DFT results

formula & space group & case & theory & remark & result \\
\hline
monoclinic NiWO$_4$ & - & Na atom occupying a W lattice site (Na$_\text{W}$), 1 in every 4 substituted & r2SCAN & not the ground state & a-axis length 4.453 Å; b-axis lattice constant 5.443 Å; c-axis length 5.104 Å; mean dopant-site bond length (CN = 6) 2.228 Å; volume change per atom -2.871 % \\
orthorhombic Mg$_2$Hf$_2$SbAs & Cmcm, no. 63 & - & MS-PBEl & - & volume per atom 21.5 Å3/atom \\
Hf6PtTe2 & P-62m & (10-10) surface, 6.6 Å film & PET-OMat-S (machine-learned potential) & - & surface energy γ 0.96 J m-2 \\
rhombohedral Bi$_4$As$_3$ & R$\bar{3}$m, no. 166 & neutral Bi monovacancy (V$_\text{Bi}$) (6-fold site), 28 atoms per supercell & PBEsol & - & density of electronic states g(E) within roughly 0.4 eV on either side of the Fermi level 0.472 states/eV per atom \\
CuP$_4$ & - & (010) thin film, ca. 7 Å thick, outermost phosphorus exchanged for arsenic & BEEF-vdW & - & electron work function 4.92 eV \\
Ba$_2$MgAsSb & - & (100) thin film, approximately 10 Å thick, indexed in the unit cell of the ordered structure & HSE06 & - & calculated minimum vertical band gap 1.264 eV \\
tetragonal ZnAt$_2$ & I$\bar{4}$2d, no. 122 & neutral At-on-Zn antisite (At$_\text{Zn}$), 30 atoms per supercell & r2SCAN & - & net spin magnetic moment per cell 3 μB; highest spin moment of any atom 0.990 μB \\
D019 MoIr$_3$ & - & - & optB88-vdW & - & density of electronic states g(E) within roughly 0.4 eV on either side of the Fermi level 0.658 states/eV per atom \\
monoclinic Sr$_2$Bi$_2$O$_2$Se$_3$(0 1 0) surface & C2/m, no. 12 & 4.1 Å thick layer & PBEsol & - & surface energy γ 0.44 J m-2 \\
Fe3Al2Si & P63/mmc & - & HSE06 & - & calculated VBM–CBM gap 0.00 eV \\
trigonal GeTe & P3m1, no. 156 & 2D form, 1 ML & r2SCAN & doubtful & ionisation energy 5.54 eV \\
monoclinic In$_5$AlAs$_3$Sb$_3$ & Pm, no. 6 & - & PBEsol & - & calculated ε(lowest unoccupied) − ε(highest occupied) 0.000 eV \\
hexagonal SrBi$_2$O$_6$(10$\bar{1}$1) surface & P6$_3$/mcm, no. 193 & 6.6 Å thick layer & PET-OMat-S (machine-learned potential) & - & surface energy γ 0.95 J m-2 \\
rhombohedral Mg$_2$ZnWO$_6$ & R3, no. 146 & Au atom occupying a Mg lattice site (Au$_\text{Mg}$) (site 2 of 2), 1 in every 8 substituted & r2SCAN & - & substitution energy 8.05 eV \\
orthorhombic CdZnO$_2$ & Cmmm, no. 65 & neutral O monovacancy (V$_\text{O}$) (next to 2 Zn), 32 atoms per supercell, pure elements as reference & HSE06 & doubtful: it includes the strain energy of another functional's geometry & formation enthalpy 3.23 eV \\
wurtz-stannite MgCu$_2$SiSe$_4$ & - & Pb atom occupying a Si lattice site (Pb$_\text{Si}$), 1 in every 4 substituted & r2SCAN & - & substitution energy 1.05 eV \\